DFT results

Im-3m V(110) on P63/mmc V2AlC(0001) by r2SCAN+rVV10 → work of separation W_sep 5.58 J/m^2, shortest film–substrate distance 2.41 angstrom, work function of V minus that of V₂AlC 0.216 eV
Ta3SiN (Cmcm) by r2SCAN+rVV10 → interfacial adhesion work with MgO(001) computed using r2SCAN+rVV10 0.66 J/m^2, specific interfacial energy σ with the (001) face of MgO calculated using r2SCAN+rVV10 2.48 J/m^2, Wad/W_coh with MgO(001) (r²SCAN+rVV10) 0.18
InP₀.₀₆₂₅As₀.₉₃₇₅/GaSb₀.₅₆₂₅As₀.₄₃₇₅ (substrate: InAs₀.₂₅P₀.₇₅(001)) by HSE06 + spin-orbit coupling → ΔEc (GaSb0.5625As0.4375 relative to InP0.0625As0.9375) 0.583 eV, ΔEv (InP0.0625As0.9375 relative to GaSb0.5625As0.4375) -0.341 eV, calculated band gap of InP0.0625As0.9375 0.381 eV, calculated band gap of GaSb0.5625As0.4375 0.623 eV
PtTe2 on WTe2 by HSE06 with r2SCAN's spin-orbit shift → calculated band gap of WTe₂ 1.14 eV, calculated band gap of PtTe₂ 0.646 eV
fcc Au(100)/orthorhombic BaCO₃(101) interface, fit 2 by r2SCAN+rVV10 with HSE06 band edges (remark: this method failed a lab check: a barrier's change between two metals on one substrate) → electron barrier height 3.61 eV, hole barrier height 2.66 eV
Zn₀.₇₅Mg₀.₂₅O/ZnO (substrate: Cd₀.₁₈₇₅Zn₀.₈₁₂₅O(0001)) by HSE06 + spin-orbit coupling → ΔEc (ZnO relative to Zn0.75Mg0.25O) -0.360 eV, calculated band gap of Zn0.75Mg0.25O 3.04 eV, calculated band gap of ZnO 2.47 eV
rhombohedral RhF₃(01-12) on a rhombohedral Ga₂O₃(01-12) substrate by r2SCAN+rVV10 with HSE06 band edges → ΔEv (RhF₃ relative to Ga₂O₃) 0.996 eV, ΔEc (RhF₃ relative to Ga₂O₃) -0.435 eV
Rh(110)–1L WSSe (Se side down) interface by r2SCAN+rVV10 with HSE06 band edges (remark: this method failed a lab check: a barrier's change between two contacts, against spectra) → electron barrier height 1.07 eV, hole barrier height 0.858 eV
HfSi2 on GaSb(001) by r2SCAN with HSE06 band edges (remark: this method failed a lab check: a barrier's change between two contacts on one III–V crystal; this method failed a lab check: a barrier's change between two nitrides or other such compounds on Si or Ge) → electron barrier height 0.199 eV, hole barrier height 0.338 eV
hexagonal GaS(0001)/cubic BeSe(111)A junction by r2SCAN+rVV10 → work of separation W_sep 0.336 J/m^2, shortest film–substrate distance 2.60 angstrom, interface dipole (ID) -0.902 eV
NaCl-type NdTe(100)/hexagonal Ru(0001) junction by r2SCAN+rVV10 → work of separation W_sep 2.46 J/m^2, shortest film–substrate distance 2.71 angstrom, work function of NdTe minus that of Ru -2.18 eV
monoclinic LuTaO₄(010) on an antifluorite Na₂O(111) substrate by r2SCAN+rVV10 with HSE06 band edges → ΔEv (LuTaO₄ relative to Na₂O) -4.28 eV, ΔEc (LuTaO₄ relative to Na₂O) -2.17 eV